[PW91] ZrGe2Si3N8 (Pm, No. 6): calculated energy gap = 2.5 eV
[PET-OMat-S (machine-learned potential)] MgCuAl2 (Cmcm, No. 63), (001) slab, 7.0 Å film: γ_surf = 1.4 J/m²
[WC] FeCoB2 (Pmn2_1, No. 31) (remark: doubtful: it includes the strain energy of another functional's geometry): formation energy from the elements = -0.4 eV/atom
[GGA-PBEsol] Zr4CP4 (I4/mmm, No. 139), (100) slab, 4.6 Å film: EA = 3.8 eV
[DFT-LDA] PtSi, (010) film, about 7 Å thick, with Ti for the outermost Pt (remark: doubtful): E_vac − EF = 3.9 eV
[GGA-PBEsol] FeB-type TiSi (Pnma, No. 62), (100) slab, 6.5 Å film: N(E) within ~0.2 eV of EF = 0.589 states/eV per atom
[GGA-PBE] L12 LiAl3, (111) slab, 7.0 Å film: E_vac − EF = 4.0 eV
[PBE+U] Suzuki-type Na6MnCl8: maximum site-projected spin moment = 4.639 Bohr magnetons